DFT results

Task: estimate the r2SCAN+rVV10 result for P3121 BaZnO2(10-10) on P42/m La2Pd2O5(100).
Answer: ideal work of separation (W_sep) 2.04 J/m², shortest distance across the interface 1.95 Å and interface dipole Δ 0.246 eV

Q: What does r2SCAN meta-GGA give for Ca on amorphous Al2O3 (remark: a learned potential made the glass; this method failed a lab check: effective work function on HfO₂)?
A: The effective workfunction Φ_eff is 3.26 eV.

Q: What does r2SCAN+rVV10 give for monolayer MoTe2 on Tl(10-10)?
A: The unrelaxed separation energy per unit area is 0.414 J/m², the interface distance d is 3.17 Å, the WF of the contact is 3.67 eV and the shift of the vacuum level caused by the 2D overlayer is 0.383 eV.

Q: What does r2SCAN+rVV10 give for chalcopyrite MgGeP2(100) grown on cubic Si(110), lattice match 2?
A: The ideal work of separation (W_sep) is 1.72 J/m², the shortest distance across the interface is 2.20 Å and the interface dipole Δ is -0.467 eV.

Q: What does r2SCAN+rVV10 with HSE06 band edges give for R32 Ni3S2(21-31) on Cmcm BaCu4S3(011) (remark: this method failed a lab check: a barrier's change between two metals on one substrate)?
A: The barrier height Φ_Bn is 0.458 eV and the barrier height Φ_Bp is 0.409 eV.

Task: estimate the r2SCAN+rVV10 result for Fd-3m YNi2(111) on Fm-3m Al(111).
Answer: ideal work of separation (W_sep) 3.47 J/m², shortest distance across the interface 2.35 Å and contact potential -0.428 eV

In the lab, Mo on CdTe shows a Schottky barrier for holes of 0.51 eV (film, back contact of CdTe solar cell, highest value found, J-V-T).
Task: estimate the r2SCAN with HSE06 band edges result for Mo on CdTe(001) (remark: this method failed a lab check: a barrier's change between two contacts on one III–V crystal; this method failed a lab check: a barrier's change between two nitrides or other such compounds on Si or Ge).
Answer: barrier height Φ_Bn 0.551 eV and barrier height Φ_Bp 0.692 eV

Task: estimate the r2SCAN+rVV10 with HSE06 band edges result for P63/mmc Ta4AlC3(0001) on R-3c Ga2O3(0001) (remark: this method failed a lab check: a barrier's change between two metals on one substrate).
Answer: barrier height Φ_Bn 0.203 eV and barrier height Φ_Bp 4.43 eV

Task: estimate the r2SCAN+rVV10 with HSE06 band edges result for a cubic Na2Se(111)/rhombohedral Ga2O3(0001) junction.
Answer: VBM of Na2Se relative to Ga2O3 0.487 eV and CBM of Na2Se relative to Ga2O3 -1.20 eV

Q: What does r2SCAN+rVV10 give for the Re(0001)–wurtzite-structured ZnO(10−10) interface?
A: The interface spacing is 1.41 Å.

Q: What does r2SCAN+rVV10 with HSE06 band edges give for P42/mnm ZnF2(110) on P42/mnm MgF2(110)?
A: The VBM of ZnF2 relative to MgF2 is 0.810 eV and the CBM of ZnF2 relative to MgF2 is -2.67 eV.

Task: estimate the r2SCAN+rVV10 result for In3Pd2Hf3 (P-62m).
Answer: work of adhesion to Mg(0001) (r2SCAN+rVV10) 1.89 J/m²

Task: estimate the r2SCAN+rVV10 result for rhombohedral Ba3Nb2O8(01-12) grown on cubic Si(100), lattice match 2.
Answer: ideal work of separation (W_sep) 1.17 J/m², shortest distance across the interface 1.69 Å and interface dipole Δ -1.42 eV

Task: estimate the r2SCAN with HSE06 band edges result for the interface between GdSi and Si(100) (remark: this method failed a lab check: a barrier's change on adding atoms; 4f levels left out).
Answer: barrier height Φ_Bn 0.333 eV and barrier height Φ_Bp 0.786 eV

Q: What does r2SCAN+rVV10 with HSE06 band edges give for a hexagonal Ru(10-10) contact to tetragonal MgSiAs2(110) (remark: this method failed a lab check: a barrier's change between two metals on one substrate)?
A: The barrier height Φ_Bn is 0.793 eV and the barrier height Φ_Bp is 0.963 eV.

Task: estimate the r2SCAN+rVV10 result for InTa3 (Pm-3n).
Answer: net magnetic moment μ 0.00 μB per atom